Computed values

1. EuLa3Pt5As8 (Amm2): PBE+U largest local spin magnetic moment μ_spin 6.710 μ_B